DFT results

1. amorphous Si<sub>36.2</sub>Mg<sub>5.4</sub>O<sub>19.9</sub>N<sub>38.6</sub>: r2SCAN+rVV10 (remark: a learned potential made the glass) harmonic heat capacity (100 K) 0.198 J/(g K), harmonic heat capacity (150 K) 0.355 J/(g K), harmonic heat capacity (200 K) 0.497 J/(g K), harmonic heat capacity (250 K) 0.618 J/(g K), harmonic heat capacity (300 K) 0.720 J/(g K), harmonic heat capacity (400 K) 0.872 J/(g K)
2. glassy Ti-Si-La-O (cation ratio Ti:Si:La = 63:24:13): r2SCAN+rVV10 (remark: a learned potential made the glass; this method failed its lab check; its conductivities tend to be low) Allen-Feldman thermal conductivity at 300 K 0.916 W/(m K), thermal diffusivity at 300 K 0.392 mm²/s
3. amorphous WO3, interstitial F, mean over sites, Fermi level at the valence band's top, against F2 molecules: HSE06 (remark: this method failed its lab check; a learned potential made the glass) formation energy (charge 0) -0.61 eV, formation energy (charge -1) 0.38 eV
4. amorphous molybdenum-silicon-boron-nitrogen (58 at.% Mo, 12 at.% Si, 6 at.% B and 24 at.% N): r2SCAN (remark: a learned potential made the glass; this method failed its lab check) total thermal conductivity (100 K) 1.69 W/(m K), total thermal conductivity (150 K) 2.40 W/(m K), total thermal conductivity (200 K) 3.07 W/(m K), total thermal conductivity (250 K) 3.73 W/(m K), total thermal conductivity (400 K) 5.75 W/(m K), total thermal conductivity (500 K) 7.13 W/(m K)
5. amorphous Si:H (25 at.% H, 1.947 g/cc): r2SCAN+rVV10 (remark: a learned potential made the glass) Young's modulus 70.376 GPa, mean coordination 3.989, mean bond length 2.355 Å, formation energy 0.204 eV/atom, pressure 0.026 GPa
6. amorphous germanium-silicon-antimony-selenium (12 at.% Ge, 28 at.% Si, 14 at.% Sb and 46 at.% Se): r2SCAN with HSE06's shift (remark: a learned potential made the glass; this method failed a lab check: Tauc gap, between like materials) computed Tauc gap 1.291 eV
7. lanthanum-nickel-phosphorus glass (50 at.% La, 44 at.% Ni and 6 at.% P): r2SCAN (remark: a learned potential made the glass) density 6.88 g/cm³
8. amorphous Al<sub>19</sub>Si<sub>9.5</sub>Y<sub>9.5</sub>O<sub>61.9</sub>: HSE06 (remark: a learned potential made the glass) computed gap with tail states 5.577 eV
9. amorphous Si<sub>22.5</sub>Al<sub>10.1</sub>Mg<sub>3.6</sub>O<sub>63.8</sub>: r2SCAN+rVV10 (remark: a learned potential made the glass) density 2.533 g/cm³, Young's modulus 83.045 GPa, mean coordination of the cations 4.181, mean bond length 1.723 Å, formation energy -3.003 eV/atom
10. amorphous Zr<sub>16.3</sub>Ti<sub>10.7</sub>Hf<sub>3.8</sub>Mg<sub>3.8</sub>O<sub>65.4</sub>: r2SCAN+rVV10 (remark: a learned potential made the glass) harmonic heat capacity (500 K) 0.581 J/(g K), harmonic heat capacity (600 K) 0.602 J/(g K)
11. amorphous germanium-tellurium-selenium (27 at.% Ge, 40 at.% Te and 33 at.% Se): r2SCAN with HSE06's shift (remark: a learned potential made the glass) refractive index at 1550 nm 3.417
12. amorphous germanium-antimony-selenium (28 at.% Ge, 10 at.% Sb and 62 at.% Se): r2SCAN (remark: a learned potential made the glass) static dielectric constant 14.347
13. amorphous SiN<sub>0.053</sub> (2.368 g/cc): r2SCAN+rVV10 (remark: a learned potential made the glass) harmonic heat capacity (100 K) 0.291 J/(g K), harmonic heat capacity (150 K) 0.457 J/(g K), harmonic heat capacity (200 K) 0.580 J/(g K), harmonic heat capacity (250 K) 0.665 J/(g K), harmonic heat capacity (300 K) 0.724 J/(g K), harmonic heat capacity (400 K) 0.794 J/(g K)
14. amorphous Zr<sub>14.2</sub>Hf<sub>12.8</sub>La<sub>7.6</sub>O<sub>65.4</sub>: r2SCAN+rVV10 (remark: a learned potential made the glass) Cahill-Pohl minimum thermal conductivity at 300 K 0.89 W/(m K), Cahill-Pohl minimum thermal conductivity at high temperature 0.98 W/(m K), longitudinal speed of sound 4.92 km/s, transverse speed of sound 2.55 km/s
15. amorphous Te<sub>20.6</sub>O<sub>67.6</sub>W<sub>5.9</sub>La<sub>5.9</sub>: r2SCAN+rVV10 (remark: a learned potential made the glass; this method failed its lab check; its conductivities tend to be low) Allen-Feldman thermal conductivity at 300 K 0.492 W/(m K), thermal diffusivity at 300 K 0.240 mm²/s
16. amorphous Al<sub>17.6</sub>Ti<sub>9.5</sub>Ta<sub>6</sub>Hf<sub>2.1</sub>O<sub>64.7</sub>: r2SCAN (remark: a learned potential made the glass) static dielectric constant 13.997